| crystal | symmetry | case | theory | strain-induced change in total energy [meV/atom] | applied uniaxial stress (σ > 0 for tension) [GPa] |
|---|---|---|---|---|---|
| ordered Ge0.3Si0.7 | Cm | +2.4% uniaxial strain along [100] | Tersoff (force field) | 5.634 | 3.608 |